DFT results

Ru(0001) (clean surface), reaction HfI4 → HfI4* (between the inhibitors) at a full inhibitor layer of butanal (bound by butanal → C4H7O* + ½ H2; 3.8 per nm²), 1.57 nm² periodic slab model by optB88-vdW//r2SCAN+rVV10 (remark: not checked against measurements; the inhibitors move aside, over an unknown barrier; the top may be a constrained point on the way into the layer) -> ETS relative to the separated reactants -0.56 eV, transition-state energy relative to the adsorbed state 0.19 eV
aqueous ligand substitution [WOF4(OH)]⁻ + HF → [WOF5]⁻ + H2O by ωB97M-V/C-PCM//B3LYP-D4 with no outer waters (remark: not checked against measurements, and ωB97M-V/SMD's mean absolute error on binding constants is 8.1 log units) -> logarithmic equilibrium constant log K at 25 °C 3.1